[HSE06 with spin–orbit coupling] ordered RuSe0.5S1.5 (P21, No. 4), electrons: 300 K Seebeck coefficient when doped to 1e+18 carriers per cubic centimeter = -367 μV/K, 300 K Seebeck coefficient when doped to 1e+19 carriers per cubic centimeter = -180 μV/K, 300 K Seebeck coefficient when doped to 1e+20 carriers per cubic centimeter = -53 μV/K